Simulation summary

LaCuO3 (Ama2), calcium substituting for lanthanum, 1 of 8 replaced by BEEF-vdW => total magnetization of the cell 0.999 Bohr magnetons, maximum local spin moment 0.291 Bohr magnetons
PdTeI2, sulfur substituting for iodine (2-fold site) in a sheet, x_S = 6.25% by DFT-PBEsol (remark: doubtful) => WF 5.76 eV
IrCo3Ni (11-20) surface (R3m), 6.4 Å thick film by DFT (LDA) => WF 4.44 eV
6H-carborundum, gold substituting for silicon (site 3 of 3), 1 of 24 replaced by DFT-r2SCAN => calculated largest energy gap near the Fermi level 0.733 eV, calculated energy of the lowest unoccupied state relative to the highest occupied state 0.000 eV [lab value: undoped SiC (6H, P63mc): band gap = 3.0 eV (300 K)]